First-principles data

Task: estimate the HSE06 + spin-orbit coupling result for an InxGa1−xP (x = 0.1875)/AlxGa1−xAs (x = 0.5625) heterostructure (substrate: GaAs(001)).
Answer: CBM of the second layer relative to the first layer 0.149 eV, VBM of the first layer relative to the second layer -0.041 eV, theoretical band gap of the first layer 1.849 eV and theoretical band gap of the second layer 1.956 eV